First-principles data

GGA-PBEsol gives L12 Ni<sub>3</sub>Mn (on the lattice of Ni3Pd) (remark: without LO-TO splitting) a highest zone-center phonon of 258 cm-1.

HSE06 hybrid DFT predicts that CuAu-type NbIr (-1.5% uniaxial strain along [100]) (remark: without LO-TO splitting) has a highest zone-center phonon of 213 cm-1.

vdW-DF2 predicts that Ca1 F6 Na1 Sc1 in P3, trigonal (remark: without LO-TO splitting) has a highest zone-center phonon of 425 cm-1.

HSE06 hybrid DFT predicts that Ni6 Sn1 V1 in P4/mmm, tetragonal (remark: without LO-TO splitting) has a highest zone-center phonon of 292 cm-1.